Q: What does GFN1-xTB (tight binding) give for tetragonal hafnium vanadium nitride (HfV$_3$N$_4$) in I4/mmm, tetragonal?
A: The minimum optical phonon frequency ω$_{min}$ at the Γ point (imaginary modes negative) is 48.49 cm⁻¹.

Task: estimate the DFT-PBEsol result for rhombohedral AlGa$_5$P$_2$As$_4$ in R3, rhombohedral.
Answer: minimum optical phonon frequency ω$_{min}$ at the Γ point (imaginary modes negative) 61.21 cm⁻¹

Task: estimate the PET-OMat-S (machine-learned potential) result for AgLiSn2Br6 in R3.
Answer: minimum optical phonon frequency ω$_{min}$ at the Γ point (imaginary modes negative) 29.42 cm⁻¹

Q: What does DFT-r2SCAN give for cubic rhenium rhodium cobalt silicide (ReRhCoSi) in F$\bar{4}$3m, cubic?
A: The minimum optical phonon frequency ω$_{min}$ at the Γ point (imaginary modes negative) is 175.6 cm⁻¹.

Task: estimate the r2SCAN+rVV10 result for rhombohedral Ge$_2$MnSe$_4$ in R$\bar{3}$m, rhombohedral (under 2 GPa).
Answer: minimum optical phonon frequency ω$_{min}$ at the Γ point (imaginary modes negative) 42.95 cm⁻¹

Task: estimate the SevenNet-l3i5 (machine-learned potential) result for Na4OCl2 in I4/mmm.
Answer: minimum optical phonon frequency ω$_{min}$ at the Γ point (imaginary modes negative) 71.71 cm⁻¹

Q: What does DFT-PBEsol give for Tl2HSBr in P21/m (-1% uniaxial strain along [100])?
A: The minimum optical phonon frequency ω$_{min}$ at the Γ point (imaginary modes negative) is 25.29 cm⁻¹, the average ε$_∞$ is 7.178 and the zero-frequency electronic refractive index (directional average) is 2.679.

Q: What does r2SCAN+D3(BJ) give for H in P63/mmc (at 2 GPa) (remark: doubtful: two programs disagree under rVV10)?
A: The minimum optical phonon frequency ω$_{min}$ at the Γ point (imaginary modes negative) is -235.2 cm⁻¹.